| Crystal | Symmetry | System | Functional | Result |
|---|---|---|---|---|
| cubic Zr$_{7}$MoN$_{8}$ | Fm$\bar{3}$m | - | r²SCAN+rVV10 | mass per unit volume 7.48 g/cc; E$_{hull}$ (compound itself excluded from the hull) 52 meV atom⁻¹; cohesive energy 7.20 eV atom⁻¹; DOS(E$_{F}$) 0.31 per eV per atom |
| cubic double perovskite Ba$_{2}$MgWO$_{6}$ | - | (1 1 0)-oriented surface | r²SCAN+rVV10 | E$_{vac}$ − E$_{VBM}$ 5.78 eV |
| tetragonal BeRe$_{2}$O$_{8}$ | P$\bar{4}$m2 | non-spin-polarized | r2SCAN | E$_{form}$ -1.87 eV atom⁻¹ |
| Ti3Ru2 | P4/mmm | - | r2SCAN | magnetic moment per atom 0.00 μ_B/atom |
| trigonal BiSiSe$_{3}$ | P$\bar{3}$1m | - | r²SCAN+D3 | theoretical band gap of the free-standing monolayer 1.84 eV |
| tetragonal CuMg$_{2}$AlSe$_{4}$ | I$\bar{4}$2m | (1 0 2)-oriented surface | r²SCAN+rVV10 | E$_{surf}$ 0.65 J m⁻² |
| tetragonal HfZr$_{9}$In$_{2}$ | P4/mmm | - | r2SCAN | E$_{form}$ -0.18 eV atom⁻¹ |
| Sr2AuP | P21/m | - | r²SCAN+rVV10 | bulk modulus B 48 GPa |